First-principles data

Hf₃SSi₂ [Pmmn] by DFT (r2SCAN) → formation energy from the elements -1.06 eV per atom
Sr4ZrIr2O9 [P321] by hybrid DFT (HSE06) → calculated lowest direct bandgap 3.59 eV, calculated electronic band gap Eg with SOC included 3.29 eV
C₆Nb₈Sn₃ [P-6m2], (0001) face by r2SCAN+rVV10 → specific surface energy 0.44 J/m^2
As₄BeGa₂Ge [I-42m] by r2SCAN+rVV10 → cell volume per atom 21.0 Å³/atom
ThNi3 [Pmma], (001) surface, no spin by r2SCAN+rVV10 → work function Φ 3.66 eV
Ge by DFT (r2SCAN) → net magnetic moment μ 0.00 μB/atom
CuO₅₆Ti₁₅WY₁₅ [R-3m] by DFT (r2SCAN) → net magnetic moment μ 0.00 μB/atom
In7AsP6 [I-4m2], interstitial H by r2SCAN+rVV10, against HSE06's band edges → deepest defect level measured from the nearest band edge 0.17 eV, depth of the donor charge transition level from the CBM 0.17 eV, acceptor ionisation energy (EA − EV) 1.06 eV, ΔE_form(H_i, q = +1) at the VBM 0.95 eV
FeSb₂Tb₆ [P-62m], (21-30) face by DFT (r2SCAN) → specific surface energy 1.06 J/m^2
MgSe₄Y₂ [Fd-3m], (100) face by DFT (r2SCAN) → specific surface energy 0.55 J/m^2
BaO₄W [P2₁/c] by derived from a search for surface states (r2SCAN) → bulk bandgap retention at the surface with a semilocal functional 98 %
Bi₂O₃ [P-42₁c] by G₀W₀@r2SCAN (with r2SCAN's spin-orbit coupling added) → calculated spin-orbit-corrected G0W0 minimum direct gap 2.76 eV, calculated Eg,dir − Eg (G0W0+SOC) 0.00 eV